Calculated properties

| formula | system | functional | remark | decadic logarithm of the rate per available site in 1/s, from the gas phase over the barrier, at 1 Torr and 200 °C | decadic logarithm of the rate per available site in 1/s, from the gas phase over the barrier, at 1 Torr and 300 °C | decadic logarithm of the rate per available site in 1/s, from the gas phase over the barrier, at 1 Torr and 400 °C | log10 of the surface reaction rate constant in s⁻¹, starting from the adsorbed state, at 100 °C | log10 of the surface reaction rate constant in s⁻¹, starting from the adsorbed state, at 200 °C | log10 of the surface reaction rate constant in s⁻¹, starting from the adsorbed state, at 300 °C |
|---|---|---|---|---|---|---|---|---|---|
| α-cristobalite SiO2(101) surface with a single-silanol density of 4.9 nm⁻² | reaction OH* + MeSO3H → O3SMe* + H2O (surface group's replacement), A = 1.63 nm² per surface cell | transition-state theory on ωB97M-V//r2SCAN+rVV10 | not checked against measurements | 0.6 | 0.5 | 0.5 | 0.2 | 2.7 | 4.4 |